First-principles data

polar orthorhombic (Pca2_1) ZrO2, Sr on 3.12% of cation sites, compensating O vacancies on 1.56% of O sites, uncompensated O vacancies on 1.56% of O sites, fully relaxed, one Zr31SrO62 special quasirandom structure (SQS), single-domain, x_1 along the long axis and x_3 along P, with P referenced to fluorite; GGA-PBEsol (remark: not checked against measurements); piezoelectric constant d33 -3.2 pm/V; piezoelectric constant d31 -0.9 pm/V; piezoelectric constant d32 -3.5 pm/V; piezoelectric constant d15 -2.2 pm/V; piezoelectric constant d24 9.7 pm/V; piezoelectric constant d33,f of a clamped film (along c) -4.67 pm/V